First-principles data

DFT-r2SCAN run on amorphous indium gallium zinc oxide with an atomic ratio of In:Ga:Zn = 1:1:4, Zn atom (with a share of the trapped electrons; neighbours O at 1.98, 2.04 and 2.13 Å; nearest metal Ga at 2.56 Å; 1.64 Å from the defect) at an O vacancy with one H 2.1 Å away (charge -1; as H on metal; the missing O was bonded to 1 Ga and 2 Zn; the metals nearest to the vacant site are Ga at 1.5 Å, Zn at 1.6 Å, Zn at 1.9 Å, Ga at 3.3 Å and Zn at 3.4 Å) (remark: a learned potential made the glass; it may ionize in a larger cell; metals trap two of the electrons, and in HSE06 such forms are almost never as stable as charge +1) finished: gain ΔN_s in sphere-integrated s-state occupation, referenced to the same atom in the defect-free system = 0.05
DD-PBE0 on r2SCAN geometries run on interstitial Pd in amorphous HfO2, charge +1, Fermi level at the gap centre, ⟨lowest-energy site⟩ averaged over the simulation cells (remark: not checked against measurements; a learned potential made the glass; the glass settled further in some cells) finished: solution energy relative to a free Pd atom = -1.48 eV
r2SCAN+rVV10 run on Si(111) with a single hydrogen atom chemisorbed on each first-layer silicon atom, etch step (*Si)2SiBr2 + HBr(g) → (*Si)SiBr3 + *SiH (HBr breaking the Si-Si back bond; once the site has reacted with 1 HBr), lateral cell size: 1.15 nm² (remark: its k-points omit Γ, so the gap may be too wide) finished: calculated energy gap E_g of the thin slab with its surface states prior to the reaction = 1.48 eV
CCSD(T)//ωB97X-D3(BJ) run on exchange reaction NbF5(g) + GeH4(g) → NbHF4(g) + GeH3F(g) (remark: not checked against measurements; the saddle lies below the separated products; its basis overbinds saddles with such heavy atoms, so the barrier is probably too low) finished: enthalpy of activation at 298 K (singlet pathway, from separated reactants) = 101.2 kJ/mol
HISS run on W-on-Hf substitution near the interface between an amorphous HfO2 overlayer and a WSe2 monolayer, 5-coordinated site (all O) in amorphous HfO2, 1.8 Å away from interface 1 (remark: one site in one model; includes a wider rearrangement of the stack; the same calculation in HSE06 missed its lab check) finished: defect level (+2/+1) above the valence band edge of monolayer WSe2 = 0.27 eV, defect level (+1/0) above the valence band edge of monolayer WSe2 = 1.39 eV
r2SCAN+rVV10 run on otherwise clean GaN(10-10) surface, reaction N2H4(g) + CH3* → N2H3* + CH4(g) (exchange with a surface group; the molecule's H atom bonds to the surface group's C atom, and the rest of the molecule stays on the surface) at a surface Ga atom, N-H at a neighbouring site, 1.32 nm² periodic surface cell finished: transition-state Bader charge of the reacting Ga atom = 1.67 e, transition-state Bader charge of the reacting C atom = -0.41 e, transition-state Bader charge of the reacting N atom = -0.90 e, transition-state Bader charge of the reacting H atom = 0.27 e
r2SCAN+rVV10 with HSE06 band edges run on alpha-bismuth telluride, interstitial W atom, growth conditions chosen to minimise the dopant's formation energy, W chemical potential 0 eV referenced to the element (remark: a lower state may be missing; not checked against measurements) finished: formation energy at the VBM for charge state +6 = 1.86 eV, formation energy at the VBM for charge state +5 = 1.67 eV, formation energy at the VBM for charge state +4 = 1.48 eV, formation energy at the VBM for charge state +3 = 1.41 eV, formation energy at the VBM for charge state +2 = 2.11 eV, formation energy at the VBM for charge state +1 = 2.89 eV
optB88-vdW//rev-vdW-DF2 run on loss of one I atom from adsorbed SiF2I to the surface, forming SiF2* and I*, on Si-terminated Mo5Si3(110) (remark: the same calculation in rev-vdW-DF2 missed its lab check) finished: barrier height from the adsorbed reactant to the transition state = 0.23 eV